First-principles data

orthorhombic HgZnS2 in Pmn21, point defect Ni_Zn, in the growth that favours it most / r2SCAN with HSE06 band edges (remark: further charges may be stable) / formation energy with Fermi level in mid gap 0.38 eV
orthorhombic Mg4Te3S in Pmn21, point defect Tb_Mg, site 4b at 0.23 0.68 0.0 / r2SCAN+rVV10 with HSE06 band edges (remark: further charges may be stable) / emission width at 300 K (hole capture at charge 0) 0.30 eV
monoclinic Ca2MgBr6 in C2/m / r2SCAN+rVV10 / layer electron affinity 2.43 eV / layer thickness between outermost nuclei 3.22 Å / layer strain when freed 0.0 % / layer spacing in the crystal 6.30 Å / shortest contact between layers 3.90 Å
triclinic RuP3(001) surface in P-1, top layer P, then Ru, from the bulk band edges / r²SCAN / electron affinity 4.25 eV
beta-Ga2O3 in C2/m, C on O's site next to Zn on Ga's site / HSE / transition level above valence band (+3/0) 2.93 eV / transition level below conduction band (+3/0) 1.25 eV / transition level above valence band (0/-1) 3.05 eV / transition level below conduction band (0/-1) 1.13 eV / transition level above valence band (-1/-2) 4.12 eV / transition level below conduction band (-1/-2) 0.06 eV
NaCl-type magnesium selenide(311) surface, top layer a half layer of Mg, then Se / r²SCAN / tensile surface stress averaged over directions -0.2 N/m
trigonal Fe5Co(0001) surface in P-3m1, top layer Fe, then Fe and Fe and, on the other side, top layer Fe, then Co / r²SCAN / mean surface energy 2.70 J/m² / mean tensile surface stress averaged over directions 1.4 N/m
monoclinic HZO in Pc, (Sr_Hf–Y_Hf) defect complex, an ordered alloy / HSE / metastable transition level above valence band (-1/-2) 1.65 eV / metastable transition level below conduction band (-1/-2) 3.93 eV / metastable transition level above valence band (-2/-3) 1.26 eV / metastable transition level below conduction band (-2/-3) 4.32 eV
tetragonal SrCuSeF in P4/nmm, point defect V_F (q = 0), F-rich / r²SCAN / defect formation energy 6.79 eV
rhombohedral Zr2Te3(10-10) surface in R-3, top layer Zr2Te3, then Zr2Te3 / r2SCAN+rVV10 / tensile surface stress averaged over directions 0.0 N/m
hexagonal Sr4Zn3F14(10-10) surface in P-62m, top layer F, then SrF, from the bulk band edges / HSE / ionization potential 9.45 eV
C15 TiCr2(111) surface, top layer a half layer of Cr, then Ti / r²SCAN / work function 3.05 eV
monoclinic LaBi3Te6 in P21/m, point defect Te_Bi, site 2e at 0.96 0.25 0.7, in the growth that favours it most / r2SCAN+rVV10 with HSE06 band edges / formation energy with Fermi level at valence band top (charge +1) 1.08 eV / formation energy with Fermi level at valence band top (charge 0) 1.67 eV / formation energy with Fermi level at valence band top (charge -1) 2.28 eV
1T-chromium diselenide / r2SCAN+rVV10 / net moment 0.77 μB per atom
monoclinic hafnia, (H_i–N_i) defect complex / HSE (remark: the host may rearrange around H_i–N_i(-4); H_i–N_i(-4) may not be converged; H_i–N_i can rearrange into a lower defect) / net spin moment (charge -4) 0 μB
PtSnS4 in P2/m, (001) surface, ending in S over S and PtSn / r2SCAN+rVV10 / surface energy 0.17 J/m²
diamond cubic silicon, (V_Si–F_i) defect complex / HSE (remark: shallow levels aren't counted) / highest stable charge 1 e / lowest stable charge -1 e